DFT results

formula, symmetry, theory, result
K2Na2Sm4Ta2O13, C2/c, r2SCAN, hole mass (along b) 1.3 m_e; hole mass (along c) 13 m_e
hexagonal rubidium antimonide, -, r2SCAN+rVV10, hole mass (in the ab plane) 2.4 m_e; hole mass (along c) 3.0 m_e
BaCu2GeS4, I-42m, r2SCAN, hole mass (in the ab plane) 0.97 m_e; hole mass (along c) 0.93 m_e
Cs2WS4 (cesium tetrathiotungstate), Pnma, r2SCAN+rVV10, hole mass (along b) 1.6 m_e; hole mass (along c) 2.5 m_e; hole mass (along a) 7.6 m_e
Br6NpTl, C2/m, r2SCAN+rVV10, hole mass (along b) 2.1 m_e; hole mass (along a) 11 m_e
DyLa2Se6Tl3, C2/m, r2SCAN+rVV10, hole mass (normal to the ab plane) 0.22 m_e; hole mass (along a) 0.47 m_e; hole mass (along b) 0.47 m_e
aeschynite-type CrO6WY, -, r2SCAN+U, hole mass (along c) 6.5 m_e; hole mass (along a) 10 m_e; hole mass (along b) 34 m_e
F9Mg2Tl3Zn, P-3m1, r2SCAN, hole mass (in the ab plane) 1.9 m_e; hole mass (along c) 1.9 m_e
FNb3O7, Cm, r2SCAN, hole mass (along c) 1.1 m_e; hole mass (along b) 2.7 m_e; hole mass (along a) 6.4 m_e
IrMnO6Zn, P-31c, r2SCAN+U, hole mass (in the ab plane) 3.2 m_e; hole mass (along c) 5.4 m_e
Ag5Ba2S6Tb, C2/m, r2SCAN, hole mass (along b) 0.60 m_e; hole mass (at 23° from [10−1]) 1.4 m_e; hole mass (at 11° from [101]) 2.5 m_e
LaP5O14 (lanthanum pentaphosphate), P1, r2SCAN, hole mass (at 3° from a) 15 m_e
Cd2H2O6S, P21/c, r2SCAN, hole mass (at 2° from [10−1]) 3.6 m_e; hole mass (along b) 5.9 m_e; hole mass (at 24° from the normal to the bc plane) 9.3 m_e
Cl4F2OsRb2, I4/mmm, r2SCAN+rVV10, hole mass (in the ab plane) 1.5 m_e
PaPb2S6Y, R3, r2SCAN+rVV10, hole mass (in the ab plane) 3.0 m_e; hole mass (along c) 2.6 m_e
O4PbZr, I41/a, r2SCAN, hole mass (in the ab plane) 3.8 m_e; hole mass (along c) 4.5 m_e
Ag2BaSSe, I4cm, r2SCAN+rVV10, hole mass (in the ab plane) 1.5 m_e; hole mass (along c) 2.5 m_e
Cl8CuHg2Rb3, P-3m1, r2SCAN+rVV10, hole mass (in the ab plane) 1.8 m_e; hole mass (along c) 32 m_e
BiLa3Te6, Cmc21, r2SCAN+rVV10, hole mass (along a) 0.24 m_e; hole mass (along c) 1.1 m_e; hole mass (along b) 25 m_e
Cl8Li2SrZr, P-1, r2SCAN+rVV10, hole mass (at 7° from b) 1.6 m_e; hole mass (at 8° from the normal to the bc plane) 6.9 m_e; hole mass (at 2° from the normal to the ab plane) 33 m_e
CaCr2O7, P21, r2SCAN, hole mass (at 2° from c) 13 m_e; hole mass (along b) 15 m_e
TeSe2, P1, r2SCAN+rVV10, hole mass (at 19° from [011]) 0.14 m_e; hole mass (at 12° from [1−11]) 0.57 m_e; hole mass (at 13° from a) 0.94 m_e
CsRb2AlBi2, Ibam, r2SCAN+rVV10, hole mass (along a) 0.53 m_e; hole mass (along c) 0.62 m_e; hole mass (along b) 9.6 m_e
B3FrH8, Cmcm, r2SCAN+rVV10, hole mass (along c) 1.4 m_e; hole mass (along a) 4.7 m_e; hole mass (along b) 27 m_e
Cs3NaNp2S6, C2/m, r2SCAN+rVV10, hole mass (at 9° from the normal to the bc plane) 4.4 m_e; hole mass (at 9° from c) 14 m_e
Na4Sb2Sr, R-3m, r2SCAN+rVV10, hole mass (in the ab plane) 1.8 m_e; hole mass (along c) 0.25 m_e
Co2O5Sr2, C2, r2SCAN+U, hole mass (at 17° from the normal to the ab plane) 2.4 m_e; hole mass (along b) 3.2 m_e; hole mass (at 17° from a) 4.8 m_e
Na2HfGe2O7, P-1, r2SCAN, hole mass (at 19° from [101]) 2.9 m_e; hole mass (at 25° from [1−10]) 5.5 m_e; hole mass (at 17° from [110]) 26 m_e
Cl7Rb3Tc, Cm, r2SCAN+rVV10, hole mass (along b) 11 m_e; hole mass (at 6° from a) 23 m_e
Br2NpO2, I4/mmm, r2SCAN+rVV10, hole mass (in the ab plane) 1.5 m_e; hole mass (along c) 1.7 m_e
C14H8Br2O2, P21212, r2SCAN+rVV10, hole mass (along c) 10 m_e; hole mass (along a) 13 m_e
Ga2HgI8Rb, P-3, r2SCAN+rVV10, hole mass (in the ab plane) 2.6 m_e; hole mass (along c) 6.5 m_e